Calculated properties

Ta2Mo2Se5S3, nanosheet by GGA-PBE → work function φ 5.52 eV
NaPtInPb (F-43m, cubic), (110) face, 4.9 Å slab by GGA-PBE → work function φ 2.71 eV
α′-Ag3In (Pm-3m, cubic), (111) face, 9.6 Å slab by GGA-PBE → work function φ 4.27 eV
HfZr (P-6m2, hexagonal), (11-20) face, 7.9 Å slab by GGA-PBEsol → work function φ 3.18 eV
HfZr2Ti3N6 (C2/m), (100) surface, 14.0 Å film by GGA-PBEsol → work function φ 2.81 eV
NiCu (P-6m2, hexagonal), (11-20) face, 6.2 Å slab by DFT-LDA → work function φ 4.91 eV
W3SiGe5 (Fmm2, orthorhombic), (010) face, 14.1 Å slab by GGA-PBE → work function φ 4.36 eV
HfZrTiN3 (Imm2, orthorhombic), (010) face, 8.9 Å slab by GGA-PBEsol → work function φ 2.40 eV
corundum-type Ti2O3 (R-3c), (0001) surface, 9.3 Å film by DFT-LDA → work function φ 2.77 eV [measured: Ti2O3 (R-3c): work function = 3.9 eV (single crystal, (10-12) face, UHV cleaved)]
Nb5V2 (C2/m), (100) surface, 13.9 Å film by GGA-PBEsol → work function φ 3.94 eV
Co2NiSi6 (I4/mmm, tetragonal), (100) face, 7.5 Å slab by DFT-LDA → work function φ 5.21 eV
RuIr5 (C2/m, monoclinic), (100) face, 4.4 Å slab by DFT-LDA → work function φ 5.69 eV